Calculated properties

With DFT-r2SCAN, we obtain for WAgBa₂O₆ [I4/mmm] a magnetic moment per atom of 0.06 μB per atom.
Calculations on HfSi [Pm-3m] with DFT-r2SCAN yield a ρ of 9.79 g/cm^3, a cohesive energy of 5.71 eV/atom and a DOS at E_F of 1.19 per eV per atom. Measurements on HfSi (Pnma) find a density of 10.28 g/cm³ (X-ray).
Calculations on ordered Tl₂Te₀.₂₅Se₀.₇₅ [P4̄] with DFT-PBE yield an E_f of -0.27 eV/atom.
With DFT-r2SCAN, we obtain for NiFeP [Pnma] a largest atomic magnetic moment of 2.41 Bohr magnetons, a magnetization of 0.00 T, an absolute spin polarisation at the Fermi level of 0.0 % and an energy gain of the FM state over the most stable alternative spin configuration of -130 meV per magnetic atom.
With DFT-HSE06, we obtain for Be₂SiO₄ [I4̄] a magnetic moment per atom of 0.00 μB per atom.
With DFT-r2SCAN, we obtain for FeLi₂OSe [I4/mmm] a largest atomic magnetic moment of 3.12 Bohr magnetons, a magnetization of 0.00 T and an energy gain of the FM state over the most stable alternative spin configuration of -76 meV per magnetic atom.
Calculations on anti-litharge CuI with r2SCAN+D3 yield a ρ of 6.06 g/cm^3 and a decomposition energy ΔE_d (compound minus competing phases) of 14 meV per atom. As measured, CuI (F-43m) has a density of 5.63 g/cm³ (298 K).
Calculations on Au₃BaCs [Pm3̄m] with r2SCAN+rVV10 yield a magnetic moment per atom of 0.00 μB per atom.
With DFT-r2SCAN, we obtain for Cd₂Tl₂Te₃ [Imm2] a ρ of 7.11 g/cm^3, a decomposition energy ΔE_d (compound minus competing phases) of 22 meV per atom and a cohesive energy of 2.33 eV/atom.
With r2SCAN+U+rVV10, we obtain for VNbK₂Cl₆ [C2/m] an E_f of -1.75 eV/atom.
Calculations on Fe₂Li₇O₉ [P1] with r2SCAN+U yield a ρ of 3.44 g/cm^3 and a decomposition energy ΔE_d (compound minus competing phases) of 76 meV per atom.
With r2SCAN+rVV10, we obtain for TbTlF₆ [Amm2] a cell volume per atom of 11.8 Å^3/atom.
Calculations on Os₃TmB₂ [P6/mmm] with DFT-PBE (remark: 4f moments left out) yield a magnetic moment per atom of 0.00 μB per atom.
With DFT-r2SCAN, we obtain for AgAsSe2 [P21/c] an E_f of -0.11 eV/atom. Experiment gives AgAsSe2 (phase not stated) a formation enthalpy of -54.4 kJ/mol (298 K, EMF).
Calculations on WRb₂O₄ [C2/m] with DFT (LDA) yield a calculated min. direct gap of 4.78 eV.
Calculations on Li₄BN₂H [Immm] (non-spin-polarized) with DFT-r2SCAN yield a calculated min. direct gap of 4.54 eV.
Calculations on NiAgF₃ [P3̄1m] (start: HSE06) with spin-polarised G₀W₀@HSE06 (with PBE+U's spin-orbit coupling added) yield an E_g (HSE06+G0W0+SOC) of 5.38 eV, an exchange splitting of the conduction band minimum from G0W0 on top of HSE06 including spin-orbit coupling of 0.00 eV and an energy of the lowest unoccupied d state above the CBM (G0W0 on HSE06, with SOC) of 2.19 eV.
Calculations on SrPa2O6 [Immm] (no spin) with DFT-r2SCAN yield an E_f of -3.83 eV/atom.
With BEEF-vdW against the same mixture, we obtain for NaScTi2O6 [Pmc21] (compare: mixture) a BEEF-vdW energy relative to the mixture of competing phases of 20 meV per atom.
With vdW-DF-cx, we obtain for GaGeBr₃ [R3c] a cell volume per atom of 31.0 Å^3/atom.
With DFT-HSE06, we obtain for ordered Ba₀.₅Sr₀.₅MoO₄ [P3̄m1] a magnetic moment per atom of 0.00 μB per atom.
Calculations on RhMnBa₂O₆ [P3̄m1] with r2SCAN+U yield a cell volume per atom of 14.1 Å^3/atom.
With r2SCAN+U fit to orders, we obtain for monoclinic double perovskite MnNiLu₂O₆ a spin-wave bandwidth (total-energy mapping method) of 57 meV, a θ_CW (fit to energies of magnetic configurations) of 120 K and a magnon stiffness by total-energy mapping analysis of 51 meV Å².
Calculations on AuTaS2 [P63/mmc] with DFT-r2SCAN yield a ρ of 9.89 g/cm^3, a decomposition energy ΔE_d (compound minus competing phases) of -2 meV per atom, a cohesive energy of 5.22 eV/atom and a DOS at E_F of 0.09 per eV per atom.